We ran B2GP-PLYP-D3(BJ)//ωB97X-D3(BJ) on the gas-phase electron-impact dissociative ionization e + NbCl5(PH3) → NbCl4(PH3)⁺ + Cl + 2e (remark: not checked against measurements) and found that its thermochemical threshold energy at 0 K is 10.32 eV.

When the gas-phase dissociative ionization e⁻ + TiF4(thf) → TiF3(thf)⁺ + F + 2 e⁻ (thf: tetrahydrofuran) is calculated with PBE0-D3(BJ)//ωB97X-D3(BJ) (remark: not checked against measurements), the thermochemical threshold energy at 0 K is 11.92 eV.